First-principles data

- surface reaction cyclo[CH$_{2}$CH$_{2}$CH$_{2}$CH$_{2}$CH$_{2}$CH$_{2}$CH$_{2}$CH](ads) → cyclo[CH$_{2}$CH$_{2}$CH$_{2}$CH$_{2}$CH$_{2}$CH$_{2}$CHCH](ads) + H(ads) on Ir(100): r²SCAN+rVV10//rev-vdW-DF2 (remark: the same calculation in rev-vdW-DF2 missed its lab check) activation barrier from the adsorbed reactant 0.11 eV
- the reaction SiH3Cl* → SiH2Cl* + H* on Si-terminated NiSi2(111) precovered with 9.5 Cl per nm², 1.15 nm² cell: r²SCAN+rVV10//rev-vdW-DF2 (remark: the same calculation in rev-vdW-DF2 missed its lab check on clean surfaces' barriers; the surface itself rearranges; the layer rearranges into a higher form than its reference, and a lower one may exist) activation barrier from the adsorbed reactant 1.92 eV, reverse activation barrier from the separately adsorbed products 1.27 eV, energy of the transition state relative to the gas-phase reactant 1.67 eV